With HSE, we obtain for a (11-20) film of LaZrPd2Sb2 (about 9 Å thick (on the ordered crystal's own axes), with Gd for the outermost La) a computed band gap of 0.00 eV.
Calculations on Ga2AlInAs3Sb (space group Cm, monoclinic) with HSE yield a computed band gap of 0.83 eV.
With r²SCAN0, we obtain for TiCr2MnO8 (space group Cm, monoclinic) a computed band gap of 2.65 eV.
With BEEF-vdW, we obtain for LaYAu2Ge2 (space group Imm2, orthorhombic) a computed band gap of 0.00 eV.
With r²SCAN, we obtain for the (11-20) surface of Ba2CuZn (space group R3m) (8.9 Å film) a computed band gap of 0.00 eV.
With GGA-PBEsol, we obtain for the CsNa2H2F(010) surface (space group Immm, orthorhombic) (4.6 Å thin film) a computed band gap of 3.44 eV.
With optB86b-vdW, we obtain for the CoPtNi2(100) surface (space group I4/mmm, tetragonal) (9.0 Å thin film) a computed band gap of 0.00 eV.
Calculations on the Zr2S3(11-20) surface (space group R-3, rhombohedral) (9.2 Å thin film) with r²SCAN+SOC yield a computed band gap of 0.00 eV.
With HSE12, we obtain for a 2D slab of Hf2SnSe6 (space group P-31m, trigonal) (4L) a computed band gap of 0.98 eV.
With HSE, we obtain for Ti6RhCu (space group I4/mmm, tetragonal) a computed band gap of 0.00 eV.
With PBEsol+D3(BJ), we obtain for LaAuAgGe2 (space group I-4m2, tetragonal) a computed band gap of 0.00 eV.
Measurements on bulk TaSSe (1T, P-3m1) find a band gap of 0 eV (a metal, no gap). Calculations on a 2D slab of TaSSe (space group R3m, rhombohedral) (1 ML) with r²SCAN+rVV10 yield a computed band gap of 0.00 eV.